formula & case & theory & remark & Zn 1s XPS binding energy shift (initial-state approximation) referenced to the mean of all Zn sites in the defect-free film [eV] & initial-state Zn 1s core-level binding energy shift relative to the same atom in the defect-free structure [eV] \\
\hline
InGaZnO$_4$ in the amorphous phase & Zn atom (neighbours O at 1.91, 1.94 and 1.98 Å; H at 1.71 Å; nearest metal Zn at 2.87 Å; 1.71 Å from the defect) at interstitial H (charge -1; as H on metal; nearest metals Zn at 1.7 Å, In at 1.9 Å, Zn at 2.7 Å, In at 2.9 Å and Ga at 3.3 Å) & r2SCAN & not checked against measurements; a learned potential made the glass; usually not the lowest form at this charge; includes a lasting rearrangement of the glass; without the cell's charged background, about 0.2 eV higher per unit of positive charge; with the core hole its sign may differ & 0.40 & 0.05 \\